First-principles data

formula & space group & case & measured & functional & remark & result \\
\hline
Ag2GaSe2I & Cc & - & - & r²SCAN+rVV10 & - & signed distance to the hull of all other phases (positive above) 59 meV atom⁻¹ \\
PdSrAsP & Amm2, orthorhombic & - & - & r2SCAN & - & net spin moment 0.00 Bohr magnetons per atom \\
TaScS$_{4}$ & P2/c, monoclinic & - & - & r²SCAN+rVV10 & without LO-TO splitting & top zone-centre optical mode 383 cm^-1 \\
NaTlSe & P4/nmm & - & - & r2SCAN & - & ε(0) 22.0 \\
MgIn2Se4 & Fd-3m & - & - & DD-RSH-CAM with spin-orbit coupling & - & calculated bandgap energy 2.14 eV \\
Cu$_{3}$RbCl$_{4}$ & I222, orthorhombic & - & - & r²SCAN+rVV10 & - & mean atomic volume 23.6 Å³/atom \\
Bi$_{3}$Ba$_{2}$Li & I4mm, tetragonal & wavelength: 1064, thickness: 10 & - & PBE, from the optical spectrum & - & plasma frequency of the conduction electrons 4.37 eV \\
BiB$_{3}$O$_{6}$ & C2, monoclinic & - & BiB3O6 (α, C2): density 5.033 g/cm³ (single crystal) & HSE06 & - & calculated minimum direct band gap 5.95 eV; calculated band-gap energy (incl. SOC) 4.79 eV; crystallographic density D$_{x}$ 3.53 g cm⁻³; signed distance to the hull of all other phases (positive above) 61 meV atom⁻¹ \\
BeSrF$_{4}$ & P2$_{1}$/c, monoclinic & - & - & r2SCAN & - & enthalpy of formation -3.92 eV per atom \\
Rb & P6$_{3}$/mmc, hexagonal & - & Rb (Im-3m): cohesive energy 20.5 kcal/mol; Rb (cubic, Im-3m): density 1.53 g/cm³ & r2SCAN & - & crystallographic density D$_{x}$ 1.49 g cm⁻³; cohesive energy of the solid 0.75 eV per atom; D(E$_{F}$) 0.874 per eV per atom \\
CuTlO & Cmcm, orthorhombic & - & - & r2SCAN & - & crystallographic density D$_{x}$ 8.29 g cm⁻³; signed distance to the hull of all other phases (positive above) 54 meV atom⁻¹; cohesive energy of the solid 3.48 eV per atom \\
PbHgAu & F-43m, cubic & - & - & r2SCAN & - & crystallographic density D$_{x}$ 12.84 g cm⁻³; signed distance to the hull of all other phases (positive above) 17 meV atom⁻¹; cohesive energy of the solid 2.29 eV per atom; D(E$_{F}$) 0.36 per eV per atom \\
BaTeO3 & P21/m & - & - & r²SCAN+rVV10 & - & net spin moment 0.00 Bohr magnetons per atom \\
half-Heusler PdScSb & F-43m, cubic & - & - & r²SCAN+rVV10 & - & enthalpy of formation -1.14 eV per atom \\
Sn$_{2}$InY & P4/mmm, tetragonal & - & - & r2SCAN & - & line resistivity at 8 nm linewidth and 300 K (square cross-section, r2SCAN) 29.6 uOhm cm \\
Pd$_{3}$Lu$_{7}$ & P6$_{3}$mc, hexagonal & non-spin-polarized & - & r2SCAN & - & mean atomic volume 24.7 Å³/atom \\
KBa2NH2 & R-3m & - & - & r2SCAN & - & orientation-averaged dn/dp 25.36 10⁻³ per GPa; maximum stress-optic coefficient 76.68 per TPa; largest longitudinal-mode acousto-optic figure of merit 50.58 10⁻¹⁵ s³/kg; largest Brillouin scattering figure of merit n⁷p²/ρv 892.9 10⁻⁹ m² s/kg \\
Hf$_{2}$InN$_{3}$ & R-3m, rhombohedral & - & - & r²SCAN+rVV10, for the best-conducting or the mean polarisation & - & photon energy at which the interband ε$_{2}$ reaches 1 for the best-conducting or the mean polarization 0.78 eV; lowest plasmon excitation energy (polarization-averaged or polarized along the best-conducting direction) 0.51 eV \\
LiAuSe & Fddd & - & - & r²SCAN+rVV10 & - & ε(0) 10.4 \\
ReLiO$_{4}$ & C2/m, monoclinic & - & - & r2SCAN & - & calculated bandgap energy 4.37 eV \\
TlZnC$_{3}$N$_{3}$ & R-3c, rhombohedral & - & - & r2SCAN & - & crystallographic density D$_{x}$ 3.36 g cm⁻³; signed distance to the hull of all other phases (positive above) 377 meV atom⁻¹; cohesive energy of the solid 4.80 eV per atom \\
Eu2SnCl6 & I4/mmm & - & - & r²SCAN+rVV10 & - & crystallographic density D$_{x}$ 4.32 g cm⁻³; cohesive energy of the solid 4.05 eV per atom; D(E$_{F}$) 0.21 per eV per atom \\
TlHgTaF6 & F-43m & - & - & r2SCAN & without LO-TO splitting & top zone-centre optical mode 685 cm^-1 \\
AlRhTh & P-62m, hexagonal & - & - & r2SCAN & - & lowest principal value of ρ$_{e}$-ph at room temperature from the r2SCAN functional 29.72 uOhm cm; ratio of the largest to the smallest principal resistivity calculated with r2SCAN 2.06; electrical resistivity due to phonon scattering at 77 K, calculated with Ziman's formula and the r2SCAN functional 8.59 uOhm cm; temperature coefficient of resistivity (TCR) due to electron-phonon scattering at room temperature, calculated with r2SCAN 0.35 % per K; electron transport lifetime τ$_{tr}$ at room temperature (Drude model, r2SCAN) 10.1 fs; plasma energy ħω_p (r2SCAN) 3.27 eV \\